Fe8Zn (I4/mmm, tetragonal); r2SCAN meta-GGA; modulus of elasticity in shear 55 GPa; Young's modulus 149 GPa
Sc3AsTe3 (P21/m); Boltzmann equation in r2SCAN (remark: without scattering by electrons); maximum-to-minimum directional phonon thermal conductivity ratio at room temperature from the r²SCAN functional 2; r2SCAN phonon thermal conductivity κph in the direction of poorest heat conduction at room temperature 2.82 W m⁻¹ K⁻¹; average κL at room temperature (BTE, r2SCAN) 3.89 W m⁻¹ K⁻¹
samarium(III) telluride (Pnma, orthorhombic); HSE06 hybrid DFT; thermal-conductivity-weighted median phonon mean free path at room temperature from HSE06 BTE calculations 13.2 nm; fractional four-phonon scattering rate Γ4/Γ_tot of heat-carrying phonons at room temperature from the HSE06 Boltzmann transport equation (BTE) 9.1 %
NbMnPd6 (P4/mmm, tetragonal); r2SCAN meta-GGA (remark: the magnetic order is undecided); net spin moment 0.58 μB per atom
Ac2Ge2Te (R-3m, rhombohedral); r2SCAN+D4; bulk modulus B0 58 GPa
Gd6WO12 (R-3, rhombohedral); Meep, on r2SCAN with the gap of HSE06; ER of the wire-grid polarizer (WGP) at 193 nm 20.7 dB; transmission of the wire grid at 193 nm 36 %
Sc3Sb2Se(10-1) slab (C2/m, monoclinic); r2SCAN+rVV10; work function Φ 3.74 eV
Ba4Zr3O10 (I4/mmm), gap: G0W0, wavelength: 633, height: 127; r2SCAN with the gap of G0W0@r2SCAN, with independent particles; n_max at 633 nm 2.01
tin diselenide (I-42d, tetragonal); AMSET (on r2SCAN's bands); electron drift mobility in the photodiode 64.6 cm2/V·s; mobility μp of holes in the photodiode material 11.2 cm2/V·s
CsMgNbO4 (F-43m, cubic); r2SCAN meta-GGA; bulk modulus B0 64 GPa
Li2Mn3(BO3)3 (P-1, triclinic); r2SCAN+U; bulk modulus B0 82 GPa
MgCrB4 (Pbam); DFT (PBEsol); atomic volume 8.7 Å3/atom
MgVO3 (Cmcm, orthorhombic), temperature: 300; Boltzmann equation in the hybrid HSE06 (remark: without scattering by spins); HSE06-BTE ⟨κl⟩ at room temperature 15.21 W m⁻¹ K⁻¹; lowest principal lattice thermal conductivity (LTC) at room temperature from an HSE06 phonon BTE calculation 12.79 W m⁻¹ K⁻¹; anisotropy factor κ_lat(max)/κ_lat(min) at room temperature from the BTE with the HSE06 hybrid functional 1.31
CuNi3O6 (P-1); r2SCANh; formation energy from the elements -0.98 eV atom⁻¹
KVO3 (Pbcm); r2SCAN meta-GGA; bulk modulus B0 32 GPa; vs measured: bulk modulus = 84.7 GPa (single crystal, linear P-V fit, diamond-anvil single-crystal XRD)
BiGaTe (Pnma); G0W0 with spin-orbit coupling; calculated electronic band gap 0.62 eV